Simulation summary

Formula	Space group	Functional	Magnetic moment per atom [μ_B/atom]
monoclinic AgI2Cl	Cm	r2SCAN+rVV10	0.00
monoclinic TeS7	Cm	DFT-r2SCAN	0.00
monoclinic LuY2IrI3	P21/m	r2SCAN+rVV10	0.00
monoclinic CsScS3	P21/c	DFT-r2SCAN	0.00
tetragonal K2HfCl6 (potassium hexachlorohafnate)	I4/m	r2SCAN+rVV10	0.00
cubic Ti2Pd3AgIn2	Pn-3m	DFT-r2SCAN	0.00
CsNbW2O9	Cmm2	DFT-HSE06	0.00
trigonal MgZn2As2	P-3m1	DFT-HSE06	0.00
NaPb2SbTe4	Cm	r2SCAN+rVV10	0.00
cubic PtPI	F-43m	r2SCAN+rVV10	0.00
chalcopyrite zinc silicon arsenide	-	r2SCAN+rVV10	0.00
tetragonal ThPt2Si2	I4/mmm	DFT-r2SCAN	0.00
hexagonal Mg3CuAl3Si2	P-6	DFT-r2SCAN	0.00
rhombohedral Zn5I2O12 (zinc orthoperiodate)	R-3	DFT-r2SCAN	0.00
CsNaTiSe3	Cmcm	r2SCAN+rVV10	0.00
Li4H	R-3m	DFT-r2SCAN	0.00